According to PBEsol+DMFT, Nb₂AlCo₅ (C222) has a largest persistent d-electron local moment in the paramagnet of 0.586 μB, a maximum short-time (τ = 0) d-shell moment of 1.738 μB and a quasiparticle mass enhancement of 1.650.
At the PBEsol+DMFT level, a neutral H vacancy in γ-VH2 (Fm-3m) (24-atom cell) shows a largest persistent d-electron local moment in the paramagnet of 0.345 μB and a maximum short-time (τ = 0) d-shell moment of 1.938 μB.
According to PBEsol+DMFT, CdFeGe2O6 (C2/c) has a largest persistent d-electron local moment in the paramagnet of 3.854 μB and a maximum short-time (τ = 0) d-shell moment of 3.874 μB.
According to PBEsol+DMFT, a (0001) film of Rh2Ni3 (about 10 Å thick ({111} on the underlying cubic axes)) has a largest persistent d-electron local moment in the paramagnet of 0.451 μB, a maximum short-time (τ = 0) d-shell moment of 1.273 μB and a quasiparticle mass enhancement of 1.960.
At the PBEsol+DMFT level, La₃Ni₂N₃Sb₂ (I4/mmm) shows a largest persistent d-electron local moment in the paramagnet of 0.010 μB, a maximum short-time (τ = 0) d-shell moment of 0.640 μB and a quasiparticle mass enhancement of 1.011.
At the PBEsol+DMFT level, TaFePt₂ (I4/mmm) shows a largest persistent d-electron local moment in the paramagnet of 2.066 μB and a maximum short-time (τ = 0) d-shell moment of 2.450 μB.
At the PBEsol+DMFT level, the Fe_Ag[0] defect in FePd₉Ag₂ (P4/mmm) (24-atom simulation cell) shows a largest persistent d-electron local moment in the paramagnet of 3.056 μB and a maximum short-time (τ = 0) d-shell moment of 3.155 μB.
According to PBEsol+DMFT, the v_Se[0] defect (site 2 of 3) in Hf₂VS₃Se₃ (P1) (36-atom simulation cell) has a largest persistent d-electron local moment in the paramagnet of 1.878 μB and a maximum short-time (τ = 0) d-shell moment of 2.387 μB.
According to PBEsol+DMFT, the Si_Al defect in La₃TiAlS₇ (P6₃) (sublattice concentration 1/4) has a largest persistent d-electron local moment in the paramagnet of 1.687 μB and a maximum short-time (τ = 0) d-shell moment of 2.072 μB.
At the PBEsol+DMFT level, a 2D slab of CoTeMoO₆ (P2₁2₁2) (2 monolayers) (remark: not the ground state) shows a largest persistent d-electron local moment in the paramagnet of 2.876 μB and a maximum short-time (τ = 0) d-shell moment of 2.900 μB.
At the PBEsol+DMFT level, the Ag_Fe defect (site 3 of 4) in Fe₉CoPt₂ (P4/mmm) (sublattice concentration 1/18) shows a largest persistent d-electron local moment in the paramagnet of 2.527 μB and a maximum short-time (τ = 0) d-shell moment of 2.750 μB.
At the PBEsol+DMFT level, the W_Fe defect in L12 FePd₃ (sublattice concentration 1/8) shows a largest persistent d-electron local moment in the paramagnet of 3.031 μB and a maximum short-time (τ = 0) d-shell moment of 3.138 μB.
According to PBEsol+DMFT, the Cd_Si defect (site 2 of 2) in orthorhombic FeSi₂ (6.25% Cd doping) has a largest persistent d-electron local moment in the paramagnet of 1.203 μB and a maximum short-time (τ = 0) d-shell moment of 1.961 μB.
At the PBEsol+DMFT level, a (100)-oriented surface of NbZnGa (P4/nmm) (thickness t = 3.7 Å) shows a largest persistent d-electron local moment in the paramagnet of 0.205 μB, a maximum short-time (τ = 0) d-shell moment of 1.782 μB and a quasiparticle mass enhancement of 1.110.
According to PBEsol+DMFT, Mo3Al2C (P4132) has a largest persistent d-electron local moment in the paramagnet of 0.150 μB and a maximum short-time (τ = 0) d-shell moment of 1.752 μB.
According to PBEsol+DMFT, the Sc_Ti defect in TiMnCoPt (F-43m) (sublattice concentration 1/8) has a largest persistent d-electron local moment in the paramagnet of 3.743 μB and a maximum short-time (τ = 0) d-shell moment of 3.865 μB.
At the PBEsol+DMFT level, In₂Ti₂O₇ (C2/m) shows a largest persistent d-electron local moment in the paramagnet of 0.018 μB and a maximum short-time (τ = 0) d-shell moment of 1.193 μB.
At the PBEsol+DMFT level, Rh₄PdPt₃O₈ (R-3m) shows a largest persistent d-electron local moment in the paramagnet of 0.173 μB, a maximum short-time (τ = 0) d-shell moment of 1.029 μB and a quasiparticle mass enhancement of 1.135.
According to PBEsol+DMFT, TiTaCo₄Ni₂ (Pmm2) has a largest persistent d-electron local moment in the paramagnet of 0.348 μB, a maximum short-time (τ = 0) d-shell moment of 1.605 μB and a quasiparticle mass enhancement of 1.539.
At the PBEsol+DMFT level, SrNiGe₃ (I4mm) shows a largest persistent d-electron local moment in the paramagnet of 0.033 μB and a maximum short-time (τ = 0) d-shell moment of 0.968 μB.
At the PBEsol+DMFT level, the (10-10) surface of V2ZnN (P63/mmc) (7.4 Å film) shows a largest persistent d-electron local moment in the paramagnet of 0.726 μB, a maximum short-time (τ = 0) d-shell moment of 2.062 μB and a quasiparticle mass enhancement of 1.518.
At the PBEsol+DMFT level, La₃CoGa₃Ge₂ (P-62m) shows a largest persistent d-electron local moment in the paramagnet of 0.293 μB, a maximum short-time (τ = 0) d-shell moment of 1.486 μB and a quasiparticle mass enhancement of 1.246.
According to PBEsol+DMFT, the Ga_Pt defect in CrPtPd₆ (P4/mmm) (sublattice concentration 1/4) has a largest persistent d-electron local moment in the paramagnet of 4.297 μB and a maximum short-time (τ = 0) d-shell moment of 4.391 μB.
At the PBEsol+DMFT level, the W_Cr defect in CrFeIr₂ (Pmm2) (sublattice concentration 1/8) shows a largest persistent d-electron local moment in the paramagnet of 1.014 μB and a maximum short-time (τ = 0) d-shell moment of 2.211 μB.
At the PBEsol+DMFT level, Cu₄NiSi₂S₇ (P1) shows a largest persistent d-electron local moment in the paramagnet of 0.685 μB and a maximum short-time (τ = 0) d-shell moment of 1.062 μB.
According to PBEsol+DMFT, FeCuO₃ (R-3) (remark: not the ground state) has a largest persistent d-electron local moment in the paramagnet of 2.002 μB and a maximum short-time (τ = 0) d-shell moment of 2.324 μB.
At the PBEsol+DMFT level, Cu substituting for Mn in Heusler Co2MnGa (Fm-3m) (1 in 8) shows a largest persistent d-electron local moment in the paramagnet of 3.277 μB and a maximum short-time (τ = 0) d-shell moment of 3.492 μB.
At the PBEsol+DMFT level, the Br_B defect (3-fold site) in Ti₃B₄ (Immm) (25% Br doping) shows a largest persistent d-electron local moment in the paramagnet of 0.088 μB and a maximum short-time (τ = 0) d-shell moment of 1.556 μB.
According to PBEsol+DMFT, Ti₆InGaSe (F-43m) has a largest persistent d-electron local moment in the paramagnet of 0.083 μB and a maximum short-time (τ = 0) d-shell moment of 1.653 μB.
According to PBEsol+DMFT, LaFeSn₃ (I4mm) has a largest persistent d-electron local moment in the paramagnet of 0.379 μB, a maximum short-time (τ = 0) d-shell moment of 1.757 μB and a quasiparticle mass enhancement of 1.358.
At the PBEsol+DMFT level, Fe₇Co (Pmmm) shows a largest persistent d-electron local moment in the paramagnet of 1.941 μB and a maximum short-time (τ = 0) d-shell moment of 2.414 μB.
According to PBEsol+DMFT, the (010) surface of La2ScTiO6 (P21/c) (8.5 Å film) has a largest persistent d-electron local moment in the paramagnet of 0.918 μB and a maximum short-time (τ = 0) d-shell moment of 1.345 μB.